low-cristobalite SiO₂(101) (single-silanol coverage: 4.9 nm⁻²), band of the skeletal bend at CH bonded to two C and Hf (the lower in wavenumber of 2 such; 2 modes per cell) at the reacting site before the step O-Hf(C5H5)(OH)2* + H2O → O-Hf(OH)3* + CpH (earlier: HfCp(NMe2)3 binds at O-H and loses NMe2 as HNMe2, then H2O replaces the grafted group's NMe2 with OH, releasing HNMe2 (twice)), computational cell 1.6 nm² in area / rev-vdW-DF2 (remark: not checked against measurements) / infrared intensity (per cell, field normal to the surface) 0.5 km/mol